DFT results

| Formula | Symmetry | Method | Reflectance at 450 nm [%] | Reflectance at 550 nm [%] | Reflectance at 633 nm [%] | Reflectance at 650 nm [%] |
|---|---|---|---|---|---|---|
| NiAs-type cobalt(II) selenide | P6₃/mmc | r2SCAN | 41 | 54 | 56 | 56 |
| AlPtSr | Pnma | r2SCAN | 54 | 50 | 51 | 53 |
| PPd₂Pt₄Y₂ | I4/mmm | r2SCAN | 49 | 49 | 49 | 50 |
| HgIn2Bi | Fm-3m | r2SCAN+rVV10 | 76 | 72 | 65 | 63 |
| PdPt₉Zr₂ | P4/mmm | r2SCAN | 57 | 62 | 66 | 66 |
| Pd5Cu5Au2 | C2/m | r2SCAN | 54 | 60 | 63 | 64 |
| CeRh | Cmcm | r2SCAN | 57 | 53 | 53 | 52 |
| pyrite iridium oxide | - | r2SCAN | 19 | 18 | 30 | 33 |
| Hf2Rh3 | C2/m | r2SCAN | 46 | 50 | 53 | 53 |
| As₄Mo₃Ti | Pm | r2SCAN | 47 | 46 | 50 | 50 |
| BaGe₂In₂Sr | P-3m1 | r2SCAN | 43 | 41 | 43 | 43 |
| FeMoNiRh | I-4m2 | r2SCAN | 64 | 61 | 62 | 63 |